[transition-state theory on r²SCAN+rVV10] TiN(100) (clean surface), (benzene)(1,3-cyclohexadiene)ruthenium adsorbed on a full inhibitor layer of bis(dimethylamino)dimethylsilane (bound by SiMe2(NMe2)2 → SiC4H12N* + C2H6N*; 1.1 per nm²), 1.78 nm² supercell, gas pressure 10 Pa (remark: not checked against measurements; its electronic state is in doubt; with estimated vibrations): base-10 logarithm of the equilibrium fractional coverage of the intact adsorbate at 250 °C, without reactions = -7.6
[harmonic transition-state theory on RPBE//rev-vdW-DF2] Mo(CO)₂(NO)* fragmentation step giving Mo(CO)₂* + NO* on an Mo(110) slab (remark: the barrier may be far too high, as the path may not begin at the reactant's lowest pose; no saddle, as the path falls straight to the products): log10 of the forward rate constant in s⁻¹ at 200 °C = 7.7, log10 of the forward rate constant in s⁻¹ at 300 °C = 8.5, log10 of the forward rate constant in s⁻¹ at 400 °C = 9.1, common logarithm of the rate constant of the back reaction in s⁻¹ per site, at 300 °C and unit coverages = 8.8
[transition-state theory on HSE06-D3(BJ)//r²SCAN+rVV10] amorphous HfO2 with 6.7 OH per nm², reaction [CHO2]* + HfCl4 → Cl* + [CHO2]HfCl3* at a full inhibitor layer of HCOOH (bound by HCOOH + OH* → CHO2* + H2O; 6.7 per nm²), less one molecule per cell,, 1.19 nm² cell, gas at 10 Pa (remark: not checked against measurements; from a constrained structure, not a true saddle; in the adsorbed product the ligand only bridges to the surface; one patch of a glass that a learned potential made; other bonds change too; the product can fall back, so it assumes a further step that takes 1 s; with estimated vibrations): log10 of the net rate per site in s⁻¹ at 150 °C, ignoring competing reactions = -1.0, log10 of the net rate per site in s⁻¹ at 250 °C, ignoring competing reactions = -1.6, log10 of the net rate per site in s⁻¹ at 350 °C, ignoring competing reactions = -3.5
[scalar-relativistic PBE0] B + Rh system (two neutral atoms in free space), lowest state found, referenced to the free atoms (remark: not checked against measurements): interaction energy at a separation of 0.4 Å = 884.6 eV, interaction energy at a separation of 0.45 Å = 637.9 eV, interaction energy at a separation of 0.5 Å = 471.8 eV, interaction energy at a separation of 0.6 Å = 270.5 eV, interaction energy at a separation of 0.7 Å = 157.8 eV, interaction energy at a separation of 0.8 Å = 89.85 eV
[HSE06 on r²SCAN geometries] a-InGaZnO₄ at a low density of 4.75 g/cm³, O atom (bonded to 1 In, 1 Ga and 2 Zn; to 1 In, 1 Ga and 1 Zn without the defect; 3.55 Å from the defect) at interstitial H (charge -1; as H on metal; nearest metals In at 1.8 Å, Ga at 2.8 Å, In at 3.1 Å, In at 3.1 Å and Zn at 3.2 Å) (remark: such values missed their lab check; a learned potential made the glass; usually not the lowest form at this charge; the sign means little, as η is near 1): nuclear quadrupole coupling constant C_Q of ¹⁷O = 3.24 MHz
[DD-r²SCAN] 4H-SiC, B_C-B_Si pair, charge-state-specific ground-state geometry (remark: not checked against measurements): lowest eigenvalue of the elastic dipole tensor in charge state -1, with the Fermi level at the VBM (positive for lattice expansion) = -4.3 eV, elastic dipole tensor, middle principal component, q = -1, EF at VBM, positive if the defect expands the lattice = -2.1 eV, highest elastic dipole principal value for the defect with charge -1, Fermi level at the top of the valence band (expansion positive) = 2.4 eV
[r²SCAN with HSE06 band edges] cubic BAs in F-43m, interstitial W (remark: a lower state may be missing; spin-orbit coupling matters here, and is left out; less sure for a partly filled d or f shell; a charge may not be stable): ε(2+/1+) − Ev = 0.16 eV, Ec − ε(2+/1+) = 1.67 eV
[r2SCAN meta-GGA] VCoB3 in Cmcm, r2SCAN structure, axes c < a < b: average Fermi velocity = 3.64 ×10⁵ m/s
[optB88-vdW//rev-vdW-DF2] bond scission of adsorbed SiF₂CH₃ that gives CH₃* and SiF₂* on the Si-terminated (101̄2) surface of TaSi₂ (remark: not checked against measurements): ΔrE for separately adsorbed species = 0.24 eV
[ωB97M-V//ωB97X-D3(BJ)] gaseous CoCl2(NHMe2), name: dichloro(dimethylamine)cobalt: cation relaxation energy (E_relaxed − E_neutral geometry) = -0.31 eV, anion relaxation energy, E(relaxed) − E(at neutral geometry), for an anion in loosely bound fragments = -0.22 eV
[a collision-limit estimate on ωB97M(2)//PBE0-D3(BJ)] gas-phase reaction Si(NMe2)3(SH) → Si(NMe2)3 + SH (remark: not checked against measurements): log₁₀ of the upper-bound high-pressure-limit rate coefficient in s⁻¹ at 200 °C = -25.9, log₁₀ of the upper-bound high-pressure-limit rate coefficient in s⁻¹ at 300 °C = -18.1, log₁₀ of the upper-bound high-pressure-limit rate coefficient in s⁻¹ at 400 °C = -12.7
[PBEsol + Landauer transport] (20-21)[1-210] symmetric tilt grain boundary in AlB2-type TiB2 (remark: the same calculation in r2SCAN missed its lab check on pure metals' clean boundaries): specific resistance (resistance × area) = 5.15 fΩ m², mean electron reflection probability = 63.6 %, Landauer conductance per unit cross-sectional area = 0.1234 ×10¹⁵ S/m²
[LAK] SrAu3In3 in Pmmn, r2SCAN structure, axes a < b < c: Sharvin conductance per unit area through the (001) plane = 0.331 ×10¹⁵ S/m², Sharvin conductance per unit area through the (100) plane = 0.482 ×10¹⁵ S/m², Sharvin conductance per unit area through the (010) plane = 0.402 ×10¹⁵ S/m², Sharvin conductance per unit area through the (110) plane = 0.461 ×10¹⁵ S/m², Sharvin conductance per unit area through the (101) plane = 0.456 ×10¹⁵ S/m², Sharvin conductance per unit area through the (011) plane = 0.376 ×10¹⁵ S/m²
[HSE06 hybrid DFT] zincite (ZnO), point defect Se_O: r_min(Se–O), charge state q = +2 = 1.88 Å, displacement of Se from the lattice site in charge state +2 = 0.48 Å, r_min(Se–Zn), charge state q = 0 = 2.31 Å, displacement of Se from the lattice site in charge state 0 = 0.08 Å
[transition-state theory on HSE06-D3(BJ)//r²SCAN+rVV10] otherwise clean GaN(101̄0) surface, reaction N2H4(g) + H* → N2H3* + H2(g) (exchange with a surface group; the molecule's H atom bonds to the surface group's H atom, and the rest of the molecule stays on the surface) at a surface Ga atom, A = 1.32 nm² per surface cell (remark: not checked against measurements; the barrier may be largely the molecule's release from another site): log10 r (r in s⁻¹ per free site), from the gas phase at 1 Torr and 700 °C = 1.2, log10 r (r in s⁻¹ per free site), from the gas phase at 1 Torr and 900 °C = 1.3, log10 r (r in s⁻¹ per free site), from the gas phase at 1 Torr and 1100 °C = 1.4, log10 of the rate constant in s⁻¹ from the adsorbed state at 700 °C = 2.8, log10 of the rate constant in s⁻¹ from the adsorbed state at 900 °C = 4.6, log10 of the rate constant in s⁻¹ from the adsorbed state at 1100 °C = 6.0
[r2SCAN meta-GGA] V_O defect in amorphous In-Ga-Zn oxide, In/Ga/Zn = 1/3/2, structure 5, 168 atoms per cell (remark: a learned potential made the glass; not checked against measurements): long-range diffusion barrier relative to the most stable site, q = +2 = 1.59 eV
[r²SCAN on HSE06 geometries] β-Ga2O3 in C2/m, interstitial Ga, charge +2, spin 1/2, about Cs symmetry, nucleus: Ga with 4 O at 1.86 to 2.00 Å and 1 Ga at 2.49 Å, part of the defect, 2.49 Å from the atom with the most spin (remark: this charge is never the stable one): ⁶⁹Ga nuclear quadrupole coupling eQV_zz/h = -20.7 MHz, integrated spin magnetization in the atom's Voronoi volume = 0.162 electrons
[scalar-relativistic Hartree-Fock] Cu + Tc system (two neutral atoms in free space), lowest state found, referenced to the free atoms (remark: not checked against measurements): interaction energy at a separation of 2.2 Å = 0.834 eV
[RPBE//rev-vdW-DF2] Pt(PF3)2 adsorbed on Si-terminated PtSi(011) (axes b < a < c) (remark: the same calculation in rev-vdW-DF2 missed its lab check): formation energy relative to Pt(s), HF(g), PH₃(g) and H₂(g) = -3.80 eV
[PBEsol + a Boltzmann size-effect model] Nb in Im-3m, averaged over orientations, single crystal with fully diffuse surfaces (remark: not checked against measurements): ρ(295 K) of a square wire, w = h = 5 nm = 23.3 μΩ cm, ρ(295 K) of a square wire, w = h = 10 nm = 19.4 μΩ cm, ρ(295 K) of a square wire, w = h = 20 nm = 17.5 μΩ cm, ρ(295 K) of a square wire, w = h = 50 nm = 16.5 μΩ cm
[r²SCAN on HSE06 geometries] α-Al₂O₃, C_O-Vac_O pair, charge +1, spin 1/2, about C1 symmetry, nucleus: O with 4 Al at 1.87 to 1.98 Å, 2.82 Å from the atom with the most spin: oxygen-17 quadrupole coupling constant (QCC) = 1.80 MHz, integrated spin magnetization in the atom's Voronoi volume = 0.018 electrons
[r²SCAN ΔSCF] diamond (C), point defect Hf_C, charge 0, atom: C with 3 C at 1.47 to 1.54 Å and 1 Hf at 1.89 Å, 1.9 Å from the defect (remark: such values missed their lab check): C 1s core-level shift relative to the perfect crystal = -2.22 eV, initial-state component of the carbon 1s XPS chemical shift, referenced to the defect-free host = -2.06 eV, final-state contribution to the C 1s core-level shift relative to the perfect crystal = -0.16 eV
[transition-state theory on optB88-vdW//r²SCAN+rVV10] Ru (0001), bare, reaction AlMe3 → C3H8Al* + H* (by C-H scission; AlMe3 = trimethylaluminium), 1.01 nm² supercell, gas pressure 10 Pa (remark: r2SCAN+rVV10 missed its lab check on sticking probabilities; a lower path may exist; other bonds change too; with estimated vibrations): log10 kr (reverse reaction, kr in s⁻¹) at 250 °C = 0.6
[B2GP-PLYP-D3(BJ)//ωB97X-D3(BJ)] gas-phase dissociative electron attachment e⁻ + nPrNH2 → C2H5⁻ + CH2NH2, parent molecule: propylamine (remark: not checked against measurements): thermodynamic threshold energy at 0 K = 3.65 eV